Within r2SCAN+rVV10//rev-vdW-DF2, CH3CHCH2* -> CH3CCH2* + H* on δ-Ni2Si(100) with Ni termination, in the b < a < c setting (remark: not checked against measurements) is found to have a ΔE of reaction with adsorbates at infinite separation of 0.56 eV.
An O atom (bonded to 3 Ga at 1.85 to 1.92 Å) (the lower in coupling of 2 such) in Ga2O3 in the amorphous phase (defect-free, melt-quenched sample 4) was studied in r2SCAN with semicore states (remark: such values missed their lab check; a learned potential made the glass), where its C_Q(¹⁷O) equals 5.74 MHz.
Acetone adsorbed on bare Mo(110) (1.12 nm² cell) was studied in transition-state theory on rev-vdW-DF2//r2SCAN+rVV10 (remark: this method missed its lab check on desorption; the adsorbed molecule has a nearly broken bond), where its Arrhenius parameter E_a of molecular desorption at 250 °C equals 1.87 eV, its log10(k_des/s⁻¹) for molecular desorption at 150 °C equals -3.7, its log10(k_des/s⁻¹) for molecular desorption at 250 °C equals 0.6, its log10(k_des/s⁻¹) for molecular desorption at 350 °C equals 3.5 and its log10(k_des/s⁻¹) for molecular desorption at 450 °C equals 5.6.
Within DD-RSH-CAM, a Cr_i center in α-quartz SiO2 (remark: a lower state may be missing; this method missed its lab check) is found to have a lowest thermodynamically stable charge state of -4 e.
the elementary step SiI2CH2CHCH2* → CH2CHCH2* + SiI2* on NiSi(111) with mixed Ni/Si termination was studied in harmonic transition-state theory on r2SCAN+rVV10//rev-vdW-DF2 (remark: the same calculation in rev-vdW-DF2 missed its lab check on barriers; no saddle was found on the path), where its log₁₀ of the forward rate constant k_f (s⁻¹) at 200 °C equals -1.6, its log₁₀ of the forward rate constant k_f (s⁻¹) at 300 °C equals 1.1 and its log₁₀ of the forward rate constant k_f (s⁻¹) at 400 °C equals 3.0.
Within HSE06 on r2SCAN geometries, an In atom (neighbours O at 2.06, 2.07, 2.12, 2.17, 2.34 and 2.55 Å; nearest metal Ga at 2.89 Å; 3.3 Å from the defect) at interstitial H (charge 0; as H on metal; nearest metals Zn at 1.8 Å, Zn at 2.3 Å, In at 3.2 Å, Ga at 3.2 Å and In at 3.3 Å) in amorphous InGaZnO4 (remark: a learned potential made the glass; the structure isn't a minimum in HSE06; this method's Ga and In couplings were 30 to 70% too small in two measured radicals; the isotropic part lacks core polarization; this form is never the stable one in HSE06) is found to have an a_iso(¹¹⁵In) of -16.1 MHz, a smallest-magnitude principal value of the ¹¹⁵In hyperfine tensor of -15.7 MHz, a ¹¹⁵In A-tensor principal value (middle by absolute value) of -16.2 MHz and a principal ¹¹⁵In hyperfine coupling constant of greatest magnitude of -16.4 MHz.
Within G₀W₀@r2SCAN + r2SCAN relaxation energies, interstitial Zn in YAG (Y3Al5O12) (space group Ia-3d) (remark: a lower state may be missing; a charge may not be stable; the host's gap may be too narrow; not converged with the cell's size; not checked against measurements) is found to have a trap level E_t − E_v (+/0) of 5.89 eV.
Within r²SCAN, NiAl (space group #221) (uniaxial tension along [100] superimposed on a constant hydrostatic pressure of 4 GPa, other stress components relaxed, stress and strain relative to the hydrostatic state) (remark: past the first instability in r2SCAN) is found to have a transverse strain ε_[010] under an applied tensile strain of 70% of -12.3 %.
a Si vacancy with added 2 H near the interface of Si3N4 on Si(001) (Si side of interface 1, d = 3.8 Å) was studied in TASK (remark: one site in one model; one charge is only metastable; the same calculation in HSE06 missed its lab check), where its defect level (+2/+1) above E_V of silicon equals -0.17 eV and its defect level (-1/-2) above E_V of silicon equals 1.19 eV.
an isolated neutral N–Bi atom pair (lowest potential curve found, separated-atom asymptote set to zero) was studied in scalar-relativistic CCSD(T) (remark: not checked against measurements), where its interatomic potential at 0.7 Å equals 318.2 eV.
Within transition-state theory on optB88-vdW//r2SCAN+rVV10, the reaction Si-H* + MoCl5 → Si-MoCl4* + HCl at a full inhibitor layer of butylphosphonic acid (bound by BuPO3H2 + H* → PC4H10O3* + H2; 5.1 per nm²), less one molecule per cell, on Si(100)-(2×1), with one H on each dimer atom (1.18 nm² cell, gas at 10 Pa) (remark: not checked against measurements; a higher saddle may lie on the way; an unconfirmed saddle; the separated products may be too high; with estimated vibrations) is found to have a log10 of the site-normalized net reaction rate in s⁻¹ at 250 °C, with competing channels neglected of -22.4, a log10 of the site-normalized net reaction rate in s⁻¹ at 400 °C, with competing channels neglected of -17.4 and a log10 of the site-normalized net reaction rate in s⁻¹ at 550 °C, with competing channels neglected of -14.2.
Within r2SCAN+rVV10, bare buckled-dimer Ge(100), p(2×2) cell, following HF adsorption to 4.7 × 10¹⁴ molecules cm⁻² (1.28 nm² surface cell) (remark: a rebuilt layer, which a real surface needn't reach; from a provisional projection) is found to have a mean H-Ge ICOHP for added H bonded to 1 Ge of -6.21 eV and an ICOBI-derived mean bond order of H–Ge bonds formed by added H having 1 Ge in the first coordination shell of 0.93.